{"compound": "SiCl2F2* -> SiCl2F* + F* on IrSi(011) with Si termination, in the b < a < c setting", "method": "optB88-vdW//rev-vdW-DF2", "remark": "not checked against measurements", "ΔE_rxn (species adsorbed separately) [eV]": -1.33}